Calculated properties

According to optB88-vdW, Cu2 Hg1 Se2 Sn1 Te2 in Fmm2, No. 42 (+1% [010] uniaxial strain) has a DOS near E_F (about ±0.2 eV) of 0.141 states/eV per atom, an E(ε) − E(0) of 0.423 meV/atom and a uniaxial normal stress (compression negative) of 0.413 GPa.
According to DFT-LDA, Heusler Ru2MnGa in Fm-3m, No. 225 (remark: not the ground state) has a DOS near E_F (about ±0.2 eV) of 0.351 states/eV per atom, an average v_F of 3.336 10⁵ m/s, a near-E_F spin polarization of 59.63 % and a maximum spin magnetic moment on a single atom of 2.390 μ_B.
At the DFT (r2SCAN) level, Sn1 Ti3 in Pm-3m, No. 221 (-0.5% [111] uniaxial strain) shows a DOS near E_F (about ±0.2 eV) of 1.214 states/eV per atom, an E(ε) − E(0) of 0.328 meV/atom and a uniaxial normal stress (compression negative) of -1.177 GPa.
At the rVV10 level, Au2 Cu1 Ge1 Sr1 in Imm2, No. 44 (same cell size and shape as SrAu2AgGe) shows a DOS near E_F (about ±0.2 eV) of 0.451 states/eV per atom.
At the DFT (PBEsol) level, Ca2 Rh1 Si1 in Amm2, No. 38 shows a DOS near E_F (about ±0.2 eV) of 0.556 states/eV per atom, an average v_F of 3.788 10⁵ m/s, a G_VRH of 22.11 GPa, an aggregate Young's modulus Y (VRH) of 57.87 GPa, a polarization-averaged intraband plasma energy of 3.575 eV and a ⟨ρλ⟩ (orientational average) of 18.43 10⁻¹⁶ Ω m².
At the HSEsol level, Ge2 Si2 V1 W1 in Amm2, No. 38 shows a DOS near E_F (about ±0.2 eV) of 0.278 states/eV per atom.
According to DFT (r2SCAN), Mg1 Ni1 Sc1 in I4mm, No. 107 has a DOS near E_F (about ±0.2 eV) of 0.574 states/eV per atom, an average v_F of 4.771 10⁵ m/s, a polarization-averaged intraband plasma energy of 4.695 eV, an ab-plane unscreened plasma frequency of 4.533 eV, a ħω_p,c of 5.003 eV and a ⟨ρλ⟩ (orientational average) of 12.69 10⁻¹⁶ Ω m².
At the MS-PBEl level, Al2 B1 La1 Os2 in P4/mmm, No. 123 shows a DOS near E_F (about ±0.2 eV) of 0.337 states/eV per atom.
At the hybrid DFT (HSE06) level, Ba2 Rh2 Zn1 in R-3m, No. 166 (-2.4% biaxial strain in (0001), no Poisson relaxation) (remark: doubtful) shows a DOS near E_F (about ±0.2 eV) of 0.412 states/eV per atom and an E(ε) − E(0) of 17.00 meV/atom.
According to HISS, LaNi3Cu2 in P6/mmm has a DOS near E_F (about ±0.2 eV) of 0.281 states/eV per atom.
At the MS-B86bl level, Cu1 V3 in Cmmm, No. 65 (at 5 GPa) shows a DOS near E_F (about ±0.2 eV) of 0.893 states/eV per atom and an average v_F of 3.360 10⁵ m/s.
At the DFT (PBEsol) level, V4LiCuC2 in P-6m2 (on the lattice of V4AuCuC2) (remark: doubtful: the average over energy may be far from the value at the Fermi level itself, and can even change the other way) shows a DOS near E_F (about ±0.2 eV) of 0.793 states/eV per atom.
According to SCAN, Ag4 Ca1 Pd1 in F-43m, No. 216 (under biaxial strain of -1% in the (111) plane) has a DOS near E_F (about ±0.2 eV) of 0.259 states/eV per atom.
According to DFT-LDA, Ba3 Sr1 in Cmmm, No. 65 has a DOS near E_F (about ±0.2 eV) of 1.215 states/eV per atom.
At the optB86b-vdW level, Ge1 Si2 Sn2 in R-3m, No. 166 shows a DOS near E_F (about ±0.2 eV) of 0.113 states/eV per atom.
According to BLYP, Ag1 Cr1 Hf1 in P4/nmm, No. 129 (same cell size and shape as HfNbAg) has a DOS near E_F (about ±0.2 eV) of 0.963 states/eV per atom.
According to DFT-LDA, Au1 Ca2 Co3 in R-3m, No. 166 (under biaxial strain of -2% in the (10-10) plane) has a DOS near E_F (about ±0.2 eV) of 0.899 states/eV per atom, a near-E_F spin polarization of -56.14 % and a maximum spin magnetic moment on a single atom of 1.327 μ_B.
At the DFT (r2SCAN) level, Hf2 Mg2 Ti1 in I4/mmm, No. 139 shows a DOS near E_F (about ±0.2 eV) of 0.659 states/eV per atom.
At the revTPSS level, Al1 Ca2 Pd3 in R-3m, No. 166 shows a DOS near E_F (about ±0.2 eV) of 0.401 states/eV per atom.
At the DFT (PBEsol) level, MoNiAl2 in Fm-3m shows a DOS near E_F (about ±0.2 eV) of 0.857 states/eV per atom, an average v_F of 4.004 10⁵ m/s, a polarization-averaged intraband plasma energy of 5.625 eV and a ⟨ρλ⟩ (orientational average) of 6.973 10⁻¹⁶ Ω m².
At the optB86b-vdW level, PdPt in R-3m shows a DOS near E_F (about ±0.2 eV) of 1.916 states/eV per atom and an average v_F of 3.358 10⁵ m/s.
According to DFT-LDA, Cu3 Ni2 Sr1 in P6/mmm, No. 191 (same cell size and shape as SrNi2Zn3) has a DOS near E_F (about ±0.2 eV) of 0.716 states/eV per atom and a maximum spin magnetic moment on a single atom of 0.000 μ_B.
According to DFT (PBEsol), Ge1 Pb3 in I-42d, No. 122 has a DOS near E_F (about ±0.2 eV) of 0.231 states/eV per atom.
At the rVV10 level, Hf1 Mo1 S3 Te1 in P3m1, No. 156 (under biaxial strain of -0.8% in the (0001) plane) shows a DOS near E_F (about ±0.2 eV) of 0.339 states/eV per atom, an E(ε) − E(0) of 1.704 meV/atom and an average of the two in-plane principal stresses (tension taken as positive) of -1.569 GPa.